Sn2NbSe2S4 [C2/m], under biaxial strain of +0.75% in the (001) plane / HSE06+D3(BJ) / density of electronic states g(E) within roughly 0.2 eV on either side of the Fermi level 0.163 states/eV per atom / elastic strain energy 0.867 meV/atom / mean in-plane stress (negative in compression) 0.775 GPa
NbHfBa2O6 [Fm-3m], under biaxial strain of +2% in the (111) plane / TASK / density of electronic states g(E) within roughly 0.2 eV on either side of the Fermi level 0.263 states/eV per atom
CdSb2 [I4_122] / MS-B86bl / density of electronic states g(E) within roughly 0.2 eV on either side of the Fermi level 0.127 states/eV per atom
Cu2Pd4YSi [R-3m], +1.5% (0001) biaxial strain, out-of-plane dimension fixed / HSE06 hybrid DFT / density of electronic states g(E) within roughly 0.2 eV on either side of the Fermi level 0.373 states/eV per atom / elastic strain energy 6.484 meV/atom / mean in-plane stress (negative in compression) 4.319 GPa
gold difluoride [Cmce] / DFT-LDA (remark: doubtful: a missing or small moment may come from starting with too little spin, or none) / density of electronic states g(E) within roughly 0.2 eV on either side of the Fermi level 0.481 states/eV per atom
FeB-type titanium monoboride / rVV10 / density of electronic states g(E) within roughly 0.2 eV on either side of the Fermi level 0.514 states/eV per atom
CuCo2CrO4 [C2/m], +2.4% biaxial strain in the (001) plane, other dimensions held / r2SCAN meta-GGA (remark: doubtful: the run may have ended in a false, metastable or unconverged electronic or spin state) / density of electronic states g(E) within roughly 0.2 eV on either side of the Fermi level 0.668 states/eV per atom / spin polarization near the Fermi level -2.35 % / highest spin moment of any atom 3.678 Bohr magnetons
TaZrSTe3 [P3m1], under biaxial strain of +1.5% in the (0001) plane / DFT-LDA / density of electronic states g(E) within roughly 0.2 eV on either side of the Fermi level 0.686 states/eV per atom